* neutral In atom interacting with a neutral Hf atom in vacuum, energies in the center-of-mass system, collision at zero impact parameter, lowest state found: scalar-relativistic r2SCAN (remark: not checked against measurements; lacks spin-orbit coupling, which matters here) distance of closest approach (at 1 eV) 2.179 Å, distance of closest approach (at 3 eV) 2.038 Å, distance of closest approach (at 10 eV) 1.795 Å, distance of closest approach (at 30 eV) 1.526 Å, distance of closest approach (at 100 eV) 1.225 Å
* an isolated pair of neutral Kr and Tc atoms, lowest electronic state found, head-on collision, by centre-of-mass energy: scalar-relativistic ωB97M-V (remark: not checked against measurements) distance of closest approach (at 1 eV) 2.382 Å, distance of closest approach (at 3 eV) 2.044 Å, distance of closest approach (at 10 eV) 1.726 Å, distance of closest approach (at 30 eV) 1.448 Å, distance of closest approach (at 100 eV) 1.152 Å, distance of closest approach (at 300 eV) 0.901 Å
* neutral Si atom interacting with a neutral Xe atom in vacuum, energies in the center-of-mass system, collision at zero impact parameter, lowest state found: scalar-relativistic Hartree-Fock (remark: not checked against measurements) distance of closest approach (at 1 eV) 2.484 Å, distance of closest approach (at 3 eV) 2.139 Å, distance of closest approach (at 10 eV) 1.785 Å, distance of closest approach (at 30 eV) 1.472 Å, distance of closest approach (at 100 eV) 1.116 Å, distance of closest approach (at 300 eV) 0.820 Å
* neutral In atom interacting with a neutral Bi atom in vacuum, energies in the center-of-mass system, collision at zero impact parameter, lowest state found: scalar-relativistic Hartree-Fock (remark: not checked against measurements; lacks spin-orbit coupling, which matters here) distance of closest approach (at 1 eV) 2.391 Å, distance of closest approach (at 3 eV) 2.176 Å, distance of closest approach (at 10 eV) 1.883 Å, distance of closest approach (at 30 eV) 1.593 Å, distance of closest approach (at 100 eV) 1.297 Å
* an isolated pair of neutral Zn and W atoms, lowest electronic state found, head-on collision, by centre-of-mass energy: scalar-relativistic CCSD(T) (remark: not checked against measurements) distance of closest approach (at 300 eV) 0.871 Å
* an isolated pair of neutral Si and Mo atoms, lowest electronic state found, head-on collision, by centre-of-mass energy: scalar-relativistic Hartree-Fock (remark: not checked against measurements) distance of closest approach (at 1 eV) 2.025 Å, distance of closest approach (at 3 eV) 1.837 Å, distance of closest approach (at 10 eV) 1.564 Å, distance of closest approach (at 30 eV) 1.303 Å, distance of closest approach (at 100 eV) 1.023 Å, distance of closest approach (at 300 eV) 0.765 Å
* an isolated pair of neutral Mg and Si atoms, lowest electronic state found, head-on collision, by centre-of-mass energy: scalar-relativistic ωB97M-V (remark: not checked against measurements) distance of closest approach (at 1 eV) 1.953 Å, distance of closest approach (at 3 eV) 1.781 Å, distance of closest approach (at 10 eV) 1.486 Å, distance of closest approach (at 30 eV) 1.126 Å, distance of closest approach (at 100 eV) 0.809 Å, distance of closest approach (at 300 eV) 0.593 Å
* neutral Nb atom interacting with a neutral Sb atom in vacuum, energies in the center-of-mass system, collision at zero impact parameter, lowest state found: scalar-relativistic ωB97M-V (remark: not checked against measurements) distance of closest approach (at 1 eV) 2.029 Å, distance of closest approach (at 3 eV) 1.940 Å, distance of closest approach (at 10 eV) 1.762 Å, distance of closest approach (at 30 eV) 1.524 Å, distance of closest approach (at 100 eV) 1.224 Å, distance of closest approach (at 300 eV) 0.951 Å
* neutral S atom interacting with a neutral Au atom in vacuum, energies in the center-of-mass system, collision at zero impact parameter, lowest state found: scalar-relativistic LDA (remark: not checked against measurements) distance of closest approach (at 1 eV) 1.666 Å, distance of closest approach (at 3 eV) 1.609 Å, distance of closest approach (at 10 eV) 1.479 Å, distance of closest approach (at 30 eV) 1.295 Å, distance of closest approach (at 100 eV) 1.054 Å, distance of closest approach (at 300 eV) 0.832 Å
* neutral Kr atom interacting with a neutral Ag atom in vacuum, energies in the center-of-mass system, collision at zero impact parameter, lowest state found: scalar-relativistic CCSD(T) (remark: not checked against measurements) distance of closest approach (at 1 eV) 2.313 Å, distance of closest approach (at 3 eV) 2.017 Å, distance of closest approach (at 10 eV) 1.711 Å, distance of closest approach (at 30 eV) 1.438 Å, distance of closest approach (at 100 eV) 1.148 Å, distance of closest approach (at 300 eV) 0.911 Å
* an isolated pair of neutral Ne and Ba atoms, lowest electronic state found, head-on collision, by centre-of-mass energy: scalar-relativistic CCSD(T) (remark: not checked against measurements) distance of closest approach (at 1000 eV) 0.511 Å
* neutral Si atom interacting with a neutral Cu atom in vacuum, energies in the center-of-mass system, collision at zero impact parameter, lowest state found: scalar-relativistic PBE0 (remark: not checked against measurements) distance of closest approach (at 1000 eV) 0.4611 Å, distance of closest approach (at 3000 eV) 0.3076 Å
* neutral Al atom interacting with a neutral Cu atom in vacuum, energies in the center-of-mass system, collision at zero impact parameter, lowest state found: scalar-relativistic MP2 (remark: not checked against measurements) distance of closest approach (at 1000 eV) 0.4519 Å, distance of closest approach (at 3000 eV) 0.2996 Å
* neutral Xe atom interacting with a neutral Os atom in vacuum, energies in the center-of-mass system, collision at zero impact parameter, lowest state found: scalar-relativistic ωB97M-V (remark: not checked against measurements) distance of closest approach (at 300 eV) 1.022 Å, distance of closest approach (at 1000 eV) 0.764 Å, distance of closest approach (at 3000 eV) 0.562 Å
* neutral Tc atom interacting with a neutral Pb atom in vacuum, energies in the center-of-mass system, collision at zero impact parameter, lowest state found: scalar-relativistic Hartree-Fock (remark: not checked against measurements) distance of closest approach (at 300 eV) 1.000 Å, distance of closest approach (at 1000 eV) 0.749 Å, distance of closest approach (at 3000 eV) 0.548 Å
* neutral N atom interacting with a neutral Ag atom in vacuum, energies in the center-of-mass system, collision at zero impact parameter, lowest state found: scalar-relativistic PBE0 (remark: not checked against measurements) distance of closest approach (at 1 eV) 1.585 Å, distance of closest approach (at 3 eV) 1.475 Å, distance of closest approach (at 10 eV) 1.288 Å, distance of closest approach (at 30 eV) 1.077 Å, distance of closest approach (at 100 eV) 0.835 Å, distance of closest approach (at 300 eV) 0.637 Å
* an isolated pair of neutral He and W atoms, lowest electronic state found, head-on collision, by centre-of-mass energy: scalar-relativistic ωB97M-V (remark: not checked against measurements; lacks spin-orbit coupling, which matters here) distance of closest approach (at 1 eV) 1.744 Å, distance of closest approach (at 3 eV) 1.418 Å, distance of closest approach (at 10 eV) 1.158 Å, distance of closest approach (at 30 eV) 0.920 Å, distance of closest approach (at 100 eV) 0.666 Å
* an isolated pair of neutral Ne and La atoms, lowest electronic state found, head-on collision, by centre-of-mass energy: scalar-relativistic r2SCAN (remark: not checked against measurements) distance of closest approach (at 300 eV) 0.744 Å, distance of closest approach (at 1000 eV) 0.508 Å, distance of closest approach (at 3000 eV) 0.3402 Å
* neutral N atom interacting with a neutral Sn atom in vacuum, energies in the center-of-mass system, collision at zero impact parameter, lowest state found: scalar-relativistic LDA (remark: not checked against measurements) distance of closest approach (at 1000 eV) 0.4475 Å, distance of closest approach (at 3000 eV) 0.2867 Å
* an isolated pair of neutral Ga and Cd atoms, lowest electronic state found, head-on collision, by centre-of-mass energy: scalar-relativistic r2SCAN (remark: not checked against measurements) distance of closest approach (at 1 eV) 2.095 Å, distance of closest approach (at 3 eV) 1.903 Å, distance of closest approach (at 10 eV) 1.640 Å, distance of closest approach (at 30 eV) 1.383 Å, distance of closest approach (at 100 eV) 1.114 Å, distance of closest approach (at 300 eV) 0.876 Å
* an isolated pair of neutral Ga and As atoms, lowest electronic state found, head-on collision, by centre-of-mass energy: scalar-relativistic PBE0 (remark: not checked against measurements) distance of closest approach (at 1 eV) 1.791 Å, distance of closest approach (at 3 eV) 1.681 Å, distance of closest approach (at 10 eV) 1.487 Å, distance of closest approach (at 30 eV) 1.263 Å, distance of closest approach (at 100 eV) 1.007 Å, distance of closest approach (at 300 eV) 0.799 Å
* neutral K atom interacting with a neutral Zr atom in vacuum, energies in the center-of-mass system, collision at zero impact parameter, lowest state found: scalar-relativistic Hartree-Fock (remark: not checked against measurements) distance of closest approach (at 1000 eV) 0.558 Å, distance of closest approach (at 3000 eV) 0.3822 Å
* neutral Ag atom interacting with a neutral In atom in vacuum, energies in the center-of-mass system, collision at zero impact parameter, lowest state found: scalar-relativistic LDA (remark: not checked against measurements) distance of closest approach (at 1 eV) 1.960 Å, distance of closest approach (at 3 eV) 1.873 Å, distance of closest approach (at 10 eV) 1.699 Å, distance of closest approach (at 30 eV) 1.487 Å, distance of closest approach (at 100 eV) 1.220 Å, distance of closest approach (at 300 eV) 0.964 Å
* neutral Be atom interacting with a neutral S atom in vacuum, energies in the center-of-mass system, collision at zero impact parameter, lowest state found: scalar-relativistic ωB97M-V (remark: not checked against measurements) distance of closest approach (at 1000 eV) 0.2571 Å, distance of closest approach (at 3000 eV) 0.1374 Å